DFT results

crystal & space group & case & method & remark & result & experiment \\
\hline
Ru_S in free-standing monolayer 2H-WS2 & - & - & HSE & such values missed their lab check & transition level above valence band (+1/0) 0.29 eV; transition level below conduction band (+1/0) 2.07 eV; transition level relative to the vacuum level (+1/0) -5.83 eV; transition level above valence band (0/-1) 2.20 eV; transition level below conduction band (0/-1) 0.16 eV; transition level relative to the vacuum level (0/-1) -3.91 eV & - \\
zinc-blende AlSb & - & Cr-for-Al substitution (CrAl) & DD-RSH-CAM & spin-orbit coupling matters here, and is left out; may be too deep; less sure for a partly filled d or f shell; a charge may not be stable; this method missed its lab check & transition level above valence band (-1/-2) 1.57 eV; transition level below conduction band (-1/-2) 0.22 eV & - \\
β-SiC & - & Re-for-Si substitution (ReSi) & r2SCAN with HSE06 band edges & spin-orbit coupling matters here, and is left out; less sure for a partly filled d or f shell & transition level above valence band (+2/+1) 0.48 eV; transition level below conduction band (+2/+1) 1.75 eV; transition level above valence band (+1/0) 2.22 eV; transition level below conduction band (+1/0) 0.01 eV & - \\
Co_i (intralayer) in free-standing monolayer 2H-WSe2 & - & - & r2SCAN+rVV10 + SOC & the same atoms are lower as another defect; such values missed their lab check & transition level above valence band (+1/0) -0.26 eV; transition level below conduction band (+1/0) 1.67 eV; transition level relative to the vacuum level (+1/0) -5.35 eV; transition level above valence band (0/-1) 0.79 eV; transition level below conduction band (0/-1) 0.63 eV; transition level relative to the vacuum level (0/-1) -4.30 eV & - \\
beta-Si3N4 & P63/m & Pb on Si's site, net spin 1 μB at charge -1 and 0 μB at charge -2 & HISS & one charge is never the lowest (negative U); it has rearranged away from the named sites; this method missed its lab check & transition level above valence band (-1/-2) 3.13 eV; transition level below conduction band (-1/-2) 3.49 eV & - \\
monoclinic HfO2 & - & Se-for-O substitution (SeO), O site with 3 Hf ligands, mean bond length 2.08 Å, net spin moment 0 μB when the charge is 0 and 1 μB when it is -1 & HISS & this method missed its lab check & transition level above valence band (0/-1) 6.28 eV; transition level below conduction band (0/-1) 0.30 eV & - \\
wurtzite AlN & P6_3mc, hexagonal & Pt-for-Al substitution (PtAl), lowest-energy configuration for each charge state & r²SCAN & not checked against measurements & transition level above valence band (+1/0) 1.18 eV; pressure coefficient of the transition level's height above the valence band (+1/0) 11 meV/GPa; pressure coefficient of the transition level's depth below the conduction band (+1/0) 31 meV/GPa & - \\
bixbyite Y2O3 & - & In-for-Y substitution (InY), substitutional site 8a, coordination number 6 with O ligands, mean bond length at the site 2.28 Å & HSE & the host's gap may be too narrow & transition level above valence band (0/-2) 4.78 eV; transition level below conduction band (0/-2) 0.87 eV & - \\
periclase (MgO) & - & H–B complex (H_{i}–B_{Mg}), lowest-energy configuration for each charge state & DD-r2SCAN & not checked against measurements & transition level above valence band (+2/0) 4.41 eV; pressure coefficient of the transition level's height above the valence band (+2/0) -6 meV/GPa; pressure coefficient of the transition level's depth below the conduction band (+2/0) 71 meV/GPa & - \\
Zr_Mo–V_S complex in free-standing monolayer 2H-MoS2 & - & - & rev-vdW-DF2 & such values missed their lab check & transition level above valence band (-1/-2) 1.61 eV; transition level below conduction band (-1/-2) 0.11 eV; transition level relative to the vacuum level (-1/-2) -4.55 eV & - \\
O-site N dopant in amorphous InGaZnO (In/Ga/Zn = 10/1/1) & - & at an O position whose bonds to In were 2.09, 2.15, 2.26 and 2.42 Å long before the defect was created & HSE & a learned potential made the glass; not checked against measurements, and a related check on crystals missed; one site in one model; includes a lasting rearrangement of the glass & transition level above valence band (+1/-1) 1.64 eV & - \\
diamond cubic Si & - & substitutional Se (SeSi), lowest-energy configuration for each charge state & r²SCAN & - & transition level above valence band (+1/0) 0.57 eV; pressure coefficient of the transition level's height above the valence band (+1/0) -9 meV/GPa; pressure coefficient of the transition level's depth below the conduction band (+1/0) -9 meV/GPa & Si (Fd-3m): defect level below the conduction band 0.3 eV (for Se, donor, neutral substitutional Se (B-center), DLTS) \\
an extra Co atom in amorphous HfO2 & - & mean over cells' lowest sites & HSE06 on r2SCAN geometries & not checked against measurements; a learned potential made the glass & transition level above valence band (+3/+2) 1.23 eV; transition level above valence band (+2/+1) 3.55 eV; transition level above valence band (+1/0) 4.31 eV & - \\
CuAu-I ordered InGaAs2 & P-4m2 & Pt on Ga's site, net spin 1 μB at charge 0 and 0 μB at charge -1 & HSE & - & transition level above valence band (0/-1) 0.50 eV; transition level below conduction band (0/-1) 0.13 eV & - \\
Si substituting for Se in free-standing monolayer InSe & - & - & dielectric-dependent range-separated hybrid r2SCAN & the defect holds the carrier little better than the perfect sheet does; such values missed their lab check & transition level above valence band (+2/+1) 0.34 eV; transition level below conduction band (+2/+1) 2.84 eV; transition level relative to the vacuum level (+2/+1) -6.60 eV & - \\
cubic Sc2O3 & Ia-3, cubic & B-for-Sc substitution (BSc), 24d site, 6-fold O coordination, mean distance 2.12 Å & DD-RSH-CAM & the host's gap may be too wide & transition level above valence band (0/-2) 6.04 eV; transition level below conduction band (0/-2) 1.24 eV & - \\